Simulation summary

At the r²SCAN level, Ga2AgAu4La (11-20) (space group R-3m) (11.1 Å thick film) shows a surface energy per unit area of 0.9 J/m^2.
At the BEEF-vdW level, a Ge substitutional on Ni (GeNi) in ilmenite TiNiO3 (space group R-3) (1/8 substitution) (remark: not the ground state) shows a total spin magnetic moment of the cell of 12 Bohr magnetons and a largest on-site spin moment of 1.427 Bohr magnetons.
According to BEEF-vdW, a neutral Ag vacancy (next to 2 Ag, 6 Ca and 1 Sr) in SrCaAg2 (space group Pmma) (32-atom cell) has a mean density of states in a window of roughly ±0.4 eV centred on EF of 0.602 states/eV per atom.
According to r²SCAN+D3(BJ)-ATM+SOC, the (100) surface of Ca2BiF (space group P4/nmm) (11.6 Å film) has an EA of 2.2 eV.
According to BEEF-vdW, TiIr2RhAl4 (space group R-3m) (remark: not the ground state; doubtful: it includes the strain energy of another functional's geometry) has a formation energy per atom of -0.8 eV/atom.
At the rVV10 level, V2MoSe6 (space group C2/m) shows a formation energy per atom of -0.6 eV/atom.
At the N12 level, Ni3PdN (space group C2/m) shows a mean density of states in a window of roughly ±0.4 eV centred on EF of 1.226 states/eV per atom.
According to HSE, Sn2Pb3SSe4 (100) (space group I4/mmm) (8.5 Å thick film) (remark: doubtful: it includes the strain energy of another functional's geometry) has a surface energy per unit area of 0.2 J/m^2.
At the r²SCAN level, Tl substituting for Cd (site 4 of 4) in Cd4Zn4SSe7 (space group Pm) (1 in 8) shows a substitutional energy of 1.6 eV.
According to SevenNet-l3i5 (machine-learned potential), neutral antisite Cl on the Br sublattice (ClBr) (site 2 of 2) in IrCs2ClBr5 (space group I4mm) (pure-element reservoirs, 36-atom supercell) has an energy of formation of -0.2 eV.
At the r²SCAN level, the (100) surface of NaBeP (space group P4/nmm) (11.2 Å film) shows a computed band gap Eg of 1.8 eV.
At the r²SCAN level, the (100) surface of BaAuSn (space group Imm2) (9.9 Å film) shows a work function φ of 3.0 eV.